Calculations on the reaction N-H* + Ti(NMe2)4 → N-Ti(NMe2)3* + HNMe2 (first ligand exchange) on β-Si3N4(0001) bearing 6.0 NH2 groups and 6.0 NH groups per nm² (in-plane supercell area 1.50 nm²) with r²SCAN+rVV10 yield a H-N distance at the transition state (a bond that the reaction forms) of 1.23 Å, a Ti-N distance at the transition state (a bond that the reaction forms) of 2.39 Å, a N-H distance at the transition state (a bond that the reaction breaks) of 1.36 Å, a Ti-N distance at the transition state (a bond that the reaction breaks) of 2.14 Å and a lower bound on the transition state's imaginary frequency of 1123 cm-1.
Calculations on the initial uptake of tricarbonyl(trimethylenemethane)ruthenium after the inhibitor 1,3-dimethylimidazol-2-ylidene (100 Pa; a layer with a one-molecule gap in each cell wherever it stays) on Ru(0001) (bare) versus SiOCH, represented by methylated amorphous SiO2 with 2.8 Si–CH3 and 1.4 OH per nm² (p_precursor = 10 Pa) with transition-state theory on r²SCAN+rVV10 (no better than guessing on published processes) (remark: this method missed its lab check on sticking probabilities; first steps on ideal surfaces, not a film's selectivity; one patch of a glass that a learned potential made; the limits are for a further step that takes 1 s or no time; the slab may have a lower form; this approach missed its lab check on selectivity; uptake on Ru(0001) is rough; uptake on SiOCH may be too low) yield a lower limit of log10 of the uptake rate on Ru(0001) over that on SiOCH (250 °C) of 4.8, a lower limit of log10 of the uptake rate on Ru(0001) over that on SiOCH (350 °C) of 3.9, a upper limit of log10 of the uptake rate on Ru(0001) over that on SiOCH (250 °C) of 6.2 and a upper limit of log10 of the uptake rate on Ru(0001) over that on SiOCH (350 °C) of 7.3.
Calculations on the first transition state in the aqueous cleavage of the Si-Si bond of Si(SiH3)2(OH)-SiH3 (a cluster model of silicon) by OH⁻ (1 further explicit water, etchant at 1 mol/L, associative path; at this point: Si-O forms and H transfer) with B3LYP-D4/C-PCM yield a Si-Si distance (bond to the leaving group) of 2.342 Å, a magnitude of the imaginary frequency of 103 cm-1, a Si-O distance (forming bond) of 2.560 Å and an angle between the forming bond and the bond to the leaving group of 77 degrees.
With DFT-HSE06, we obtain for the In_Ge defect in α-GeTe in R3m (using elemental reference phases for the atomic chemical potentials) (remark: not checked against measurements) a formation energy with Fermi level in mid gap of -0.36 eV, a most stable charge with Fermi level in mid gap of -1 e, a formation energy with Fermi level at valence band top (charge 0) of -0.18 eV and a formation energy with Fermi level at valence band top (charge -1) of 0.00 eV.
With r²SCAN+rVV10, we obtain for Ru on free-standing 1L h-BN with a V_B under +2% biaxial strain (tensile) (at the relaxed adatom position) (remark: this method missed its lab check) a distance from the sheet's mid-plane of 1.11 Å.
Calculations on the gas-phase dissociative electron attachment e⁻ + Zr(OMe)4(CO) → Zr(OMe)3(CO)⁻ + OCH3 with ωB97M-V//ωB97X-D3(BJ) (remark: not checked against measurements) yield a thermochemical threshold energy at 0 K of 3.59 eV.
With r²SCAN+rVV10, we obtain for La-substituted polar orthorhombic HfO2 with La on 6.25% of cation sites and 1.56% of the O sites vacant to compensate it (zero pressure, one Hf30La2O63 SQS) an effective coordination number of La of 6.5, a mean bond length of La of 2.388 Å, an effective coordination number of Hf of 6.6, a mean bond length of Hf of 2.130 Å, an effective coordination number of O of 3.3 and a mean bond length of O of 2.134 Å.
With DFT-HSE06, we obtain for an Al atom (bonded to 3 O at 1.77 to 1.81 Å and 1 N at 1.89 Å; 1.0 Å into the amorphous Al2O3 from the interface at the N face (000-1) of Al0.25Ga0.75N) in a stack of Al2O3 on (0001)-oriented Al0.25Ga0.75N (remark: one small model of the interface; the glass has partly ordered) an intrinsic-atomic-orbital (IAO) charge of Al (ground state) of 1.27 e.
With ωB97X-D3(BJ), we obtain for the first-order saddle point on the gas-phase ligand-exchange pathway from WO2Cl2 + Si2H6 to WH(O)2Cl + SiH3SiH2Cl (singlet-state reaction) a W-Cl distance (breaking bond) of 2.48 Å, a W-Cl Mayer bond order (breaking bond) of 0.58, a Si-H distance (breaking bond) of 1.71 Å, a Si-H Mayer bond order (breaking bond) of 0.42, a W-H distance (forming bond) of 1.80 Å and a W-H Mayer bond order (forming bond) of 0.48.
Calculations on a Zn atom (bonded to 4 O; 3.33 Å from the defect) at interstitial H (charge +1; as a hydroxyl; nearest metals Ga at 2.5 Å, Zn at 2.5 Å, Zn at 2.5 Å, Zn at 2.6 Å and Zn at 2.9 Å) in a-InGaZnO (In:Ga:Zn = 1:1:4) with LAK on r²SCAN geometries (remark: such values missed their lab check; a learned potential made the glass) yield a quadrupole coupling C_Q of ⁶⁷Zn of 31.9 MHz.
With harmonic transition-state theory on rev-vdW-DF2, we obtain for the reaction cyclo[CCCHCHCHCH]* → CCHCHCHCHC* on Mo(110) (remark: this method missed its lab check on barriers) a log10 of the forward rate constant in s⁻¹ (200 °C) of 4.4, a log10 of the forward rate constant in s⁻¹ (300 °C) of 5.8, a log10 of the forward rate constant in s⁻¹ (400 °C) of 6.8 and a log10 of the backward rate constant in s⁻¹ (300 °C) of 1.0.
With r²SCAN+rVV10, we obtain for an unsupported 6-cation-layer HfO2 (110) slab cleaved from the tetragonal P42/nmc phase (Miller indices refer to a 3.6 × 3.6 × 5.2 Å cell, 1 O per 26 Å² cell on each surface replaced by 2 Cl each) (remark: not checked against measurements; the film left that phase as it relaxed, and what it became depends on the search) a mean cation Bader charge in cation layer 1 (counted from the surface, mean of both faces) of 2.54 e, a mean cation Bader charge in cation layer 2 (counted from the surface, mean of both faces) of 2.65 e and a mean cation Bader charge in cation layer 3 (counted from the surface, mean of both faces) of 2.65 e.
Calculations on the initial uptake of bis(tert-butylimido)bis(dimethylamido)molybdenum after the inhibitor (dimethylamino)trimethylsilane (100 Pa; a full layer wherever it stays) on bare Mo(110) vs. a-SiO2 (4.1 OH/nm²) (p_precursor = 10 Pa) with transition-state theory on rev-vdW-DF2//r²SCAN+rVV10 (no better than guessing on published processes) (remark: this method missed its lab check on sticking probabilities; first steps on ideal surfaces, not a film's selectivity; one patch of a glass that a learned potential made; the limits are for a further step that takes 1 s or no time; the slab has a lower form; this approach missed its lab check on selectivity; uptake on Mo(110) may be too low; uptake on SiO2 is rough) yield a lower limit of log10 of the uptake rate on Mo(110) over that on SiO2 (250 °C) of 14.1 and a upper limit of log10 of the uptake rate on Mo(110) over that on SiO2 (250 °C) of 15.2.
With r²SCAN+rVV10, we obtain for the reaction O-H* + Ir(acac)3 → O-Ir(acac)2* + Hacac (Ir(acac)3 = tris(acetylacetonato)iridium) at a full inhibitor layer of (dimethylamino)trimethylsilane (bound by SiMe3(NMe2) + H* → SiC3H9* + C2H7N; 0.7 per nm²) on methylated amorphous SiO2 with 2.8 × 10¹⁴ Si-CH3/cm² and 1.4 × 10¹⁴ OH/cm² (SiOCH model) (in-plane cell area 1.45 nm²) (remark: not checked against measurements; one patch of a glass that a learned potential made; the slab may have a lower form) a transition-state energy (relative to the separated reactants) of 1.46 eV, a reaction energy (from the separated reactants to the adsorbed products) of 0.63 eV and a reaction energy (from the separated reactants to the separated products) of 2.38 eV.
Calculations on CH3CHNH* on Rh(111) with detailed balance with unit sticking on r²SCAN+rVV10//rev-vdW-DF2 (remark: the same calculation in rev-vdW-DF2 missed its lab check on binding energies; the slab's lower magnetic state isn't used) yield a log10 of the desorption rate constant in s⁻¹ (200 °C) of -1.5, a log10 of the desorption rate constant in s⁻¹ (300 °C) of 1.9 and a log10 of the desorption rate constant in s⁻¹ (400 °C) of 4.2.
Calculations on gas-phase H⁺ formation via e⁻ + AsH → As + H⁺ + 2e⁻ with CCSD(T)//ωB97X-D3(BJ) (remark: not checked against measurements) yield a thermochemical threshold energy at 0 K of 16.29 eV.